Computed values

Task: estimate the r2SCAN meta-GGA result for Zr2CrGe2C (space group R-3m).
Answer: bulk modulus 125 GPa

Q: What does r2SCAN meta-GGA give for ordered Mg<sub>0.5</sub>Zn<sub>2.5</sub>Ir (space group #38)?
A: The bulk modulus is 143 GPa.

Task: estimate the LAK result for ZnSi<sub>3</sub>P<sub>2</sub> (space group #119).
Answer: bulk modulus 93 GPa

Q: What does r2SCAN meta-GGA give for Cu2InAlSe2S2 (space group P1)?
A: The bulk modulus is 73 GPa.

Q: What does r2SCAN+rVV10 give for GeSb2S4 (space group R-3m)?
A: The bulk modulus is 41 GPa.

Task: estimate the r2SCAN meta-GGA result for the magnesium chromium oxide Mg<sub>2</sub>CrO<sub>4</sub> (space group #227).
Answer: bulk modulus 173 GPa

Q: What does r2SCAN meta-GGA give for the molybdenum manganese boride Mo<sub>2</sub>MnB<sub>2</sub> (space group #127)?
A: The bulk modulus is 277 GPa.

Task: estimate the r2SCAN+U result for ZnNiFeGaO<sub>5</sub> (space group #156).
Answer: bulk modulus 183 GPa

Task: estimate the r2SCAN+rVV10 result for chalcopyrite LiAlTe<sub>2</sub>.
Answer: bulk modulus 32 GPa

Q: What does r2SCAN meta-GGA give for the calcium aluminum arsenide Ca<sub>3</sub>AlAs<sub>3</sub> (space group #64)?
A: The bulk modulus is 52 GPa.

Task: estimate the r2SCAN+rVV10 result for Zn9Be2Mn2As2Te10 (space group P-4m2).
Answer: bulk modulus 56 GPa

Q: What does r2SCAN meta-GGA give for the lithium iron nitride LiFe<sub>4</sub>N<sub>4</sub> (space group #87)?
A: The bulk modulus is 114 GPa.

Task: estimate the r2SCAN meta-GGA result for Ba<sub>3</sub>P<sub>2</sub>F<sub>4</sub> (space group #20).
Answer: bulk modulus 48 GPa

Q: What does r2SCAN meta-GGA give for MgNi4Al6SiO16 (space group I-42d)?
A: The bulk modulus is 215 GPa.

Task: estimate the r2SCAN meta-GGA result for K<sub>4</sub>NbB<sub>3</sub>N<sub>6</sub> (space group #229).
Answer: bulk modulus 115 GPa

Q: What does r2SCAN meta-GGA give for the iron ruthenium oxide FeRuO<sub>4</sub> (space group #65)?
A: The bulk modulus is 197 GPa.